crystal  symmetry  system  functional  remark  change in total cell magnetization due to one vacancy [μB]
BGaMgO4  Pnma  Va_O^× defect  DFT (r2SCAN)  -  0.00
InSe2 (indium selenide)  C2/m  Va_Se^× defect  r2SCAN+rVV10  -  0.00
In2Ga4O9 (indium gallium oxide)  P-3c1  Va_Ga^× defect  DFT (r2SCAN)  -  1
S28Si5Y12  P1  Va_S^× defect  DFT (r2SCAN)  -  0.00
Ti3PtN  R-3c  neutral N vacancy  DFT (r2SCAN)  -  1.87
Fe3Co4Al  Im-3m  neutral Co vacancy  DFT (r2SCAN)  -  -2.67
AgF4LiO4V2  P2/c  Va_O^× defect  r2SCAN+rVV10  -  2
K2NaGaP2  Ibam  neutral Ga vacancy  DFT (r2SCAN)  -  1
LaIn3S6 (lanthanum indium sulfide)  P21/m  Va_S^× defect  DFT (r2SCAN)  -  0.00
Au2O3 (gold oxide)  Fdd2  Va_O^× defect  DFT (r2SCAN)  -  0.00
NNbO  I41md  Va_Nb^× defect  DFT (r2SCAN)  -  0.00
MgZn2Se3 (magnesium zinc selenide)  Cc  Va_Zn^× defect  DFT (r2SCAN)  -  1.93
NaNbO3 (sodium niobium oxide)  Pna21  Va_O^× defect  DFT (r2SCAN)  -  0.00
Cd2ZnSe3  Imm2  neutral Se vacancy  r2SCAN+rVV10  -  0.00
Ho-Hf-Pt compound Ho2HfPt9  P4/mmm  Va_Ho^× defect  DFT (r2SCAN)  4f moments left out  0.00
ordered LaSe1.75S0.25  P1  Va_La^× defect  r2SCAN+rVV10  -  0.00
C2Hf6N3  P-31m  Va_N^× defect  DFT (r2SCAN)  -  0.00
Zr2Pd  I4/mcm  neutral Pd vacancy  DFT (r2SCAN)  -  0.00
AsHfSe  Immm  Va_Hf^× defect  r2SCAN+rVV10  -  0.00
Ti2VO4  C2/m  neutral V vacancy  r2SCAN+U  -  1
AlZr4N3 (aluminum zirconium nitride)  P63/mmc  Va_Al^× defect  DFT (r2SCAN)  -  0.67
Cu2MnSe4Si  Pmn21  Va_Se^× defect  r2SCAN+rVV10  -  0.00
Sr5Nb8O24  Pm-3m  neutral O vacancy  DFT (r2SCAN)  -  0.50
Ca2ZnN2 (calcium zinc nitride)  I4/mmm  Va_N^× defect  DFT (r2SCAN)  unsure  0.00
TiSn4O10 (titanium tin oxide)  P-1  Va_O^× defect  DFT (r2SCAN)  -  0.00
AsSc2Se  P63/mmc  Va_Se^× defect  DFT (r2SCAN)  -  0.00
Pd-In compound Pd2In  Pnma  Va_Pd^× defect  DFT (PBEsol)  -  0.00
Sr2La2O5 (strontium lanthanum oxide)  Cmce  Va_O^× defect  DFT (r2SCAN)  -  0.00
Cu2HgS4Si  Pmn21  Va_S^× defect  DFT (r2SCAN)  -  0.00
YTi4N6 (yttrium titanium nitride)  Cmcm  Va_N^× defect  DFT (r2SCAN)  -  0.00
N5OZr6  P63/mcm  Va_N^× defect  DFT (r2SCAN)  -  0.00
Ba-Pt-In compound Ba2Pt2In  C2/c  Va_Ba^× defect  DFT (r2SCAN)  -  0.00